orthorhombic CuBF4 (Cmcm), same cell size and shape as NaBF4 by PBEsol+U -> m_e* 0.61 mₑ
fluorite CdF2, P = 12 GPa by DFT (PBE) -> m_e* 0.39 mₑ; vs measured: CdF2 (Fm-3m) at ambient pressure: electron mass = 0.4 m_e
orthorhombic CsCu2I3 (Cmcm) by AM05 -> m_e* 0.29 mₑ
trigonal SnPtS4 (P-3m1), biaxially strained by +2.25% in the (0001) plane by PBE+D3(BJ) -> m_e* 0.39 mₑ
tetragonal Pb2CaCl6 (I4/mmm) by DFT (PBEsol) -> m_e* 0.74 mₑ
B1 LiCl, (001) plane strained biaxially by +2%, remaining dimensions unchanged by DFT-LDA -> m_e* 0.46 mₑ
Sc2InAlN4 (Pmmm), at 20 GPa by DFT (PBEsol) -> m_e* 0.24 mₑ
monoclinic Ga3AlSbPAs2 (Pm), (001) plane strained biaxially by +1.5%, remaining dimensions unchanged by DFT (PBEsol) (remark: doubtful) -> m_e* 0.04 mₑ
tetragonal BaSrTi2O6 (P4mm), -1.6% uniaxial deformation along [110] by revPBE -> m_e* 0.59 mₑ
orthorhombic GeHfO3 (Amm2), same cell size and shape as GeTiO3 by DFT (PBE) -> m_e* 0.50 mₑ
tetragonal HfZrGe2O8 (I-4), (001) plane strained biaxially by +2%, remaining dimensions unchanged by DFT (PBE) -> m_e* 0.80 mₑ
monoclinic Ga5P2As2Sb (Cm), biaxially strained by -3% in the (001) plane by DFT (PBEsol) -> m_e* 0.15 mₑ
rhombohedral LaAgO2 (R-3m), same cell size and shape as LuAgO2 by MS2 -> m_e* 0.46 mₑ
orthorhombic P2Se5 (Fdd2), (100) plane strained biaxially by +2.4%, remaining dimensions unchanged by DFT (PBEsol) -> m_e* 0.55 mₑ
monoclinic BaAl2TiO6 (P21/m) by DFT (PBE) -> m_e* 1.00 mₑ
Ga5Al3Se8 (P3m1) by PBE+D3(BJ) -> m_e* 0.49 mₑ
trigonal HfZrS4 (P3m1) by rev-vdW-DF2 -> m_e* 0.66 mₑ
trigonal Cd5HgS6 (P3m1) by GLLB-SC -> m_e* 0.15 mₑ
α-PbO (P4/nmm), +2.25% biaxial strain in the (001) plane, other dimensions held by rev-vdW-DF2 -> m_e* 0.34 mₑ
tetragonal Rb6BiAs (P4/mmm), P = 1.5 GPa by DFT (PBE) (remark: doubtful: the gap is so narrow that the bands may be inverted) -> m_e* 0.09 mₑ
tetragonal Pb2HfTiO6 (P4mm) by LDA+U (remark: doubtful) -> m_e* 0.82 mₑ
CdI2 (P42/nmc), on the lattice of HgI2 by r2SCAN+D4 -> m_e* 0.26 mₑ
tetragonal SrCaSn2O6 (P4/mmm) by r2SCAN meta-GGA -> m_e* 0.24 mₑ
cubic Cs2NaAlF6 (Fm-3m), same cell size and shape as Cs2NaFeF6 by r2SCAN meta-GGA -> m_e* 0.48 mₑ